Computed values

Crystal & Case & Method & Remark & Result \\
\hline
amorphous ternary oxide containing indium and gallium in a mole ratio of 1 to 1 & O atom (bonded to 2 In and 1 Ga; 3.79 Å from the defect) at interstitial H (charge -1; as a hydroxyl; nearest metals Ga at 2.4 Å, Ga at 2.6 Å, Ga at 2.6 Å, In at 2.7 Å and In at 3.4 Å) & LAK on r²SCAN geometries & such values missed their lab check; a learned potential made the glass; metals trap two of the electrons, and in HSE06 such forms are almost never as stable as charge +1 & ¹⁷O C_Q 3.99 MHz \\
amorphous ternary oxide containing indium and zinc in a mole ratio of 2 to 1 & O atom (bonded to 3 In and 1 Zn; 2.70 Å from the defect) at an O vacancy holding two H (charge 0; as two H on metals; the missing O was bonded to 4 In; nearest metals In at 1.7 Å, In at 2.4 Å, In at 2.4 Å, In at 2.8 Å and Zn at 3.7 Å) & HSE06 on r²SCAN geometries & such values missed their lab check; a learned potential made the glass; includes a lasting rearrangement of the glass; the sign means little, as η is near 1 & ¹⁷O C_Q -2.10 MHz \\
amorphous ternary oxide containing gallium and zinc in a mole ratio of 2 to 1 & O atom (bonded to 2 Ga and 1 Zn; 3.58 Å from the defect) at an O vacancy (charge +2; the missing O was bonded to 2 Ga and 1 Zn; nearest metals Zn at 2.6 Å, Zn at 3.0 Å, Ga at 3.1 Å, Ga at 3.2 Å and Ga at 3.6 Å) & LAK on r²SCAN geometries & such values missed their lab check; a learned potential made the glass & ¹⁷O C_Q 5.22 MHz \\
Ga$_2$O$_3$ (amorphous) & O atom (bonded to 3 Ga; 3.39 Å from the defect) at an O vacancy (charge 0; the missing O was bonded to 4 Ga; nearest metals Ga at 2.0 Å, Ga at 2.1 Å, Ga at 2.3 Å, Ga at 2.3 Å and Ga at 3.1 Å) & LAK on r²SCAN geometries & such values missed their lab check; a learned potential made the glass & ¹⁷O C_Q 2.67 MHz \\
amorphous ternary oxide containing gallium and zinc in a mole ratio of 5 to 1 & O atom (bonded to 2 Ga and 1 Zn; 2.42 Å from the defect) (the higher in coupling of 2 such) at interstitial H (charge -1; as a hydroxyl; nearest metals Ga at 2.5 Å, Zn at 2.6 Å, Ga at 2.7 Å, Zn at 2.8 Å and Ga at 3.0 Å) & r²SCAN & such values missed their lab check; a learned potential made the glass; metals trap two of the electrons & ¹⁷O C_Q 4.88 MHz; quadrupolar asymmetry 0.52 \\
amorphous In-Ga oxide (In:Ga = 1:2) & O atom (bonded to 3 Ga; 2.64 Å from the defect) at an O vacancy (charge 0; the missing O was bonded to 2 In and 2 Ga; nearest metals Ga at 1.5 Å, In at 1.8 Å, In at 2.2 Å, Ga at 2.5 Å and Ga at 3.7 Å) & r²SCAN & such values missed their lab check; a learned potential made the glass & ¹⁷O C_Q 5.57 MHz; quadrupolar asymmetry 0.37 \\
amorphous ternary oxide containing indium and zinc in a mole ratio of 1 to 2 & O atom (bonded to 1 In and 3 Zn; 3.75 Å from the defect) at interstitial H (charge -1; as a hydroxyl; nearest metals Zn at 2.5 Å, In at 2.8 Å, Zn at 2.9 Å, Zn at 3.1 Å and In at 3.1 Å) & r²SCAN & such values missed their lab check; a learned potential made the glass; it may ionize in a larger cell; metals trap two of the electrons, and in HSE06 such forms are almost never as stable as charge +1 & ¹⁷O C_Q 1.92 MHz; quadrupolar asymmetry 0.88 \\
amorphous ternary oxide containing indium and gallium in a mole ratio of 1 to 5 & O atom (bonded to 2 In and 1 Ga; 2.58 Å from the defect) at an O vacancy (charge 0; the missing O was bonded to 3 Ga; nearest metals Ga at 1.5 Å, Ga at 1.8 Å, Ga at 2.4 Å, Ga at 2.9 Å and In at 3.6 Å) & r²SCAN & such values missed their lab check; a learned potential made the glass & ¹⁷O C_Q 4.10 MHz; quadrupolar asymmetry 0.78 \\
amorphous oxide with a metal composition of In:Ga:Zn = 2:1:3 & O atom (bonded to 2 In and 2 Zn; 3.08 Å from the defect) at an O vacancy holding one H (charge -1; as H on metal; the missing O was bonded to 3 In and 1 Zn; nearest metals In at 2.0 Å, In at 2.1 Å, Zn at 2.4 Å, Zn at 3.2 Å and Zn at 3.2 Å) & r²SCAN & such values missed their lab check; a learned potential made the glass; it may ionize in a larger cell; metals trap two of the electrons, and in HSE06 such forms are almost never as stable as charge +1; includes a lasting rearrangement of the glass; the sign means little, as η is near 1 & ¹⁷O C_Q 2.92 MHz; quadrupolar asymmetry 0.96 \\
amorphous ternary oxide containing gallium and zinc in a mole ratio of 1 to 2 & O atom (bonded to 2 Ga and 1 Zn at 1.81 to 2.01 Å), pristine structure from quench run 3 & HSE06 on r²SCAN geometries & such values missed their lab check; a learned potential made the glass; the sign means little, as η is near 1 & ¹⁷O C_Q 5.85 MHz \\
amorphous In-Ga-Zn oxide (In:Ga:Zn = 1:4:1) & O atom (bonded to 3 Ga; 2.62 Å from the defect) at an O vacancy (charge +2; the missing O was bonded to 2 Ga and 1 Zn; nearest metals Ga at 1.6 Å, Ga at 2.4 Å, Zn at 2.7 Å, Ga at 3.0 Å and Ga at 3.5 Å) & r²SCAN & such values missed their lab check; a learned potential made the glass; includes a lasting rearrangement of the glass & ¹⁷O C_Q 6.84 MHz; quadrupolar asymmetry 0.27 \\
amorphous ternary oxide containing indium and gallium in a mole ratio of 2 to 1 & O atom (bonded to 2 In and 2 Ga; 3.34 Å from the defect) at an O vacancy (charge 0; the missing O was bonded to 1 In and 2 Ga; nearest metals In at 1.8 Å, Ga at 1.8 Å, Ga at 2.7 Å, Ga at 3.0 Å and In at 3.6 Å) & HSE06 on r²SCAN geometries & such values missed their lab check; a learned potential made the glass; the structure isn't a minimum in HSE06; it may ionize in a larger cell & ¹⁷O C_Q -1.26 MHz \\
amorphous oxide with a metal composition of In:Ga:Zn = 2:3:1 & O atom (bonded to 2 In, 1 Ga and 1 Zn; 3.35 Å from the defect) at interstitial H (charge +1; as a hydroxyl; nearest metals Zn at 2.5 Å, In at 2.7 Å, Zn at 2.7 Å, In at 2.8 Å and Ga at 3.1 Å) & r²SCAN & such values missed their lab check; a learned potential made the glass; includes a lasting rearrangement of the glass & ¹⁷O C_Q 1.58 MHz; quadrupolar asymmetry 0.26 \\